Calculated properties

| formula | case | method | remark | result |
|---|---|---|---|---|
| W_2 cluster adsorbed on W(110) | lowest-energy flat-lying configuration | r2SCAN+rVV10 | - | shortest W-W distance in the cluster 2.51 Å; d_min to surface W 2.45 Å; Bader charge transfer from the cluster to the support (positive when the cluster loses electrons) -0.33 e; Σm_Hirshfeld over the cluster atoms (spin only) 0.0 μ_B; E_adh (vs. isolated cluster at its as-adsorbed geometry, positive if bound) 11.14 eV |
| initial adduct of HfCl4 with Si(NH2)4 in their gas-phase reaction to form Hf(NHSi(NH2)3)Cl3 and HCl | singlet; second reactant: a molecular model of an amino group; surface modeled: silicon nitride | ωB97X-D3(BJ) | - | distance between the Hf and Cl atoms whose bond is broken in the reaction 2.43 Å; Mayer bond order of the Hf–Cl bond broken in the reaction 0.90; distance between the H and N atoms whose bond is broken in the reaction 1.01 Å; Mayer bond order of the H–N bond broken in the reaction 0.91; Hf–N distance (bond formed in the reaction) 2.36 Å; MBO(Hf–N) for the bond formed during the reaction 0.43 |
| AlMe2Cl adsorbed on bare TiC(100) | coverage 0.82 per nm², intact | vdW-DF2 | - | shortest bond length between an Cl atom of the adsorbate and an Ti atom of the surface 2.67 Å |
| non-crystalline SiO2 carrying 4.1 OH per nm² of surface | surface O atom (bonded to Si, and to Ga of the adsorbate; 0.6 Å below the adsorbate-free surface's top heavy atom; one of 2 alike) beside the adsorbed product of the step O-H* + (O)2GaEt* → (O)3Ga* + C2H6 (earlier: GaEt3 binds at O-H and loses Et as C2H6, then the grafted group loses Et as C2H6 to another O-H), θ = 0.69 nm⁻² | HSE06 ΔSCF on r2SCAN+rVV10 geometries | its lab check passed, but had no case like this; one small patch, and a learned potential made the glass; the surface is metastable, as it has a lower form; the product may have lower forms | BE(O 1s) relative to E_vac of the surface prior to adsorption (single-line experimental calibration) 537.92 eV; O 1s CLS relative to the substrate component -0.25 eV |